| Compound | System | Theory | Remark | Result |
|---|---|---|---|---|
| GeO2 on (001)-oriented Ge | O atom (bonded to 2 Ge at 1.77 Å with an angle of 125°; 3.9 Å from the defect's centre; 5.0 Å into the amorphous GeO2 from the interface) at a Ge dangling bond (backed by three O) (charge 0; spin moment 1 μB; 3.6 Å into the amorphous GeO2 from the interface) in a stack | HSE06 ΔSCF | atoms' shifts narrowly missed their lab check; one small model of the interface; the mean of any spin-split line | core-level O 1s binding-energy shift (relative to the same atom without the defect) 0.01 eV |
| SiO2 layer on the 4H-SiC(1-100) surface | O atom (bonded to 2 Si at 1.64 to 1.75 Å with an angle of 106°; 3.0 Å from the defect's centre; 2.1 Å into the amorphous SiO2 from the interface) at interstitial H (charge -1; 1.2 Å into the amorphous SiO2 from the interface) in a stack | PBEsol ΔSCF on HSE06 geometries | atoms' shifts narrowly missed their lab check; one small model of the interface; its carriers may lie in a trap of the stack's own; atoms move off their sites; the H stays a proton, with its electrons on the stack's own atoms | core-level O 1s binding-energy shift (relative to the same atom without the defect) -1.80 eV; initial-state part of the O 1s shift (relative to the same atom without the defect) -2.07 eV; final-state (screening) part of the O 1s shift (relative to the same atom without the defect) 0.27 eV |
| amorphous In-Ga-O with In:Ga = 1:5 | O atom (neighbours Ga at 1.85 Å (which has 5 O), Ga at 1.86 Å (3 O), Ga at 1.88 Å (5 O); 2.91 Å from the defect) at interstitial H (charge -1; as H on metal; nearest metals Ga at 1.5 Å, Ga at 2.2 Å, Ga at 2.6 Å, Ga at 3.2 Å and Ga at 3.3 Å) | r2SCAN ΔSCF | not checked against measurements; a learned potential made the glass; usually not the lowest form at this charge; without the cell's charged background, about 0.2 eV higher per unit of positive charge | core-level O 1s binding-energy shift (relative to its element's mean in the defect-free film) 0.08 eV |
| (001) facet of monoclinic-phase HfO2, fluorinated to 7.6 bridging F per nm² | O atom (bonded to H and C; donating an H bond to O) of intact adsorbed acetylacetone (enol), surface coverage 0.95 nm⁻² | r2SCAN ΔSCF on r2SCAN+rVV10 geometries | not checked against measurements; one of several forms of this termination; the surface is metastable, as it has a lower form | core-level O 1s binding-energy shift (relative to O bonded to H and C in gaseous Hacac) 0.93 eV; initial-state part of the O 1s shift (relative to O bonded to H and C in gaseous Hacac) 1.94 eV; final-state (screening) part of the O 1s shift (relative to O bonded to H and C in gaseous Hacac) -1.01 eV |
| HfO2 (amorphous) on MoS2 (monolayer) | O atom (bonded to 3 Hf at 2.02 to 2.07 Å; 5.0 Å from the defect's centre; 4.8 Å into the amorphous HfO2 from the other interface) at an O vacancy (charge 0; 4.2 Å into the amorphous HfO2 from the interface) in a stack | r2SCAN ΔSCF on HSE06+D3(BJ) geometries | atoms' shifts narrowly missed their lab check; one small model of the interface | core-level O 1s binding-energy shift (relative to the mean line inside the amorphous HfO2 without the defect) 0.29 eV |
| zircon-type HfSiO4 | F_O–Si_Hf center, charge -1, atom: O with 2 Si at 1.63 to 1.90 Å and 1 Hf at 2.23 Å, 1.9 Å from the defect | PBEsol ΔSCF on r2SCAN geometries | such values missed their lab check | core-level O 1s binding-energy shift (relative to the perfect crystal) -0.33 eV |
| a-In–Ga–Zn–O with cation ratio In:Ga:Zn = 1:4:1 | O atom (neighbours Ga at 1.93 Å (which has 3 O), Ga at 1.93 Å (4 O), Zn at 1.96 Å (4 O), In at 2.53 Å (6 O); 2.78 Å from the defect) at an O vacancy holding one H (charge +1; as H on metal; the missing O was bonded to 1 In, 2 Ga and 1 Zn; nearest metals Ga at 1.8 Å, In at 2.3 Å, Ga at 2.8 Å, Zn at 2.9 Å and Zn at 3.2 Å) | HSE06 ΔSCF on r2SCAN geometries | not checked against measurements; a learned potential made the glass; without the cell's charged background, about 0.2 eV higher per unit of positive charge | core-level O 1s binding-energy shift (relative to its element's mean in the defect-free film) 0.79 eV |
| TaN(100) (cubic, clean, distorted) | O atom (bonded to H and C, and to Ta of the surface) of intact adsorbed CF3COOH, surface coverage 0.65 nm⁻² | PBEsol ΔSCF on r2SCAN+rVV10 geometries | not checked against measurements; the thin slab distorts; the surface is metastable, as it has a lower form; the slab is probably too thin, so it may be 0.4 eV off | core-level O 1s binding-energy shift (relative to O bonded to H and C in gaseous CF3COOH, after adding the adsorbate-free surface's work function) -4.57 eV |